[RPBE//r2SCAN+rVV10] α-cristobalite SiO₂(101) surface with 4.9 single silanols/nm², etch step (*O)2SnF2 + HF(g) + H2O(g) → (*O)SnF3···*OH + H2O(g) (HF adding across the Sn-O back bond, with H2O as the proton's relay; once the site has reacted with 1 HF; Sn in place of the reacting Si atom; the site also has a dative bond to *OH), simulation box with 1.63 nm² in-plane area (remark: not checked against measurements): total binding energy of the two coadsorbed reactants relative to the free molecules and surface (negative if bound) = -0.79 eV
[RPBE//r2SCAN+rVV10] amorphous Si3N4 with 4.3 NH2 and 4.3 NH per nm², etch step (*N)2(*NH)Si(NH2) + HF(g) + H2O(g) → (*N)(*NH)SiF(NH2) + *NH + H2O(g) (HF breaking the Si-N back bond (to *N), with H2O as the proton's relay), at the Si that starts bonded to N at 1.71, N at 1.71, N at 1.81 and N at 1.85 Å, whose 1.81 Å bond breaks, 1.16 nm² cell (remark: not checked against measurements; one patch of a glass that a learned potential made; one site of one small amorphous model; the surface is metastable, as it has a lower form): total binding energy of the two coadsorbed reactants relative to the free molecules and surface (negative if bound) = -1.02 eV, reaction energy from separated reactants to separated products at the most favorable site found = -1.76 eV